amorphous Zr2Al2O7, reaction Zr-O + NH3 → Zr-NH2 + H-O of one molecule with one Zr-O bond, at one 2.17 Å bond picked as typical, with the attacked Zr bonded to 7 O, and the leaving O to 1 Al and 2 Zr at angles of 97° and 107° to the bond by PBE0-D3(BJ) on r²SCAN+rVV10 geometries (remark: a learned potential made the glass; the attacked bond doesn't fully break) → calculated gap of the cell at Γ (at the transition state) 5.62 eV, calculated gap of the cell at Γ (in the product) 5.88 eV
Hf2Si2O5N2 with an amorphous structure, reaction Si-N + HCl → Si-Cl + H-N of one molecule with one Si-N bond, one 1.75 Å bond picked for low TS energy and forming Si–N–Si angles of 110° and 120°, with 2 O and 2 N on the attacked Si and 3 Si on the leaving N by PBE0-D3(BJ) on r²SCAN+rVV10 geometries (remark: a learned potential made the glass; the attacked bond doesn't fully break) → calculated gap of the cell at Γ (in the product) 4.94 eV
Zn2SiO4 with an amorphous structure, reaction Si-O + NH3 → Si-NH2 + H-O of one molecule with one Si-O bond, single site picked for low TS energy, d(Si–O) = 1.63 Å, attacked Si coordination 4 O, leaving O coordination 1 Si + 2 Zn, angles to the bond at that O = 112°, 141° by r²SCAN+rVV10 (remark: a learned potential made the glass) → calculated gap of the cell at Γ (before the molecule comes) 2.72 eV, calculated gap of the cell at Γ (with the molecule beside it, before it reacts) 2.85 eV
amorphous SiBCN with 8 at.% H (Si28B24N54C8H10 model), reaction Si-C + CH3OH → Si-OCH3 + H-C of one molecule with one Si-C bond, single typical site: bond length 1.9 Å, Si under attack with 2 N and 2 C neighbors, departing C with 2 B and 2 Si neighbors and angles to the bond of 95°, 115° and 130° by PBE0-D3(BJ) on r²SCAN+rVV10 geometries (remark: the glass is a bond-switching model; this glass's gap and easiest reactions may be those of defects) → calculated gap of the cell at Γ (before the molecule comes) 4.30 eV, calculated gap of the cell at Γ (with the molecule beside it, before it reacts) 4.38 eV